Calculations on P_{S} (site 1 of 3) in monoclinic ordered ZnS₀.₅Se₀.₅ (Cm) (sublattice concentration 1/9) with GGA-PBEsol yield a substitution energy E_sub of 2.22 eV.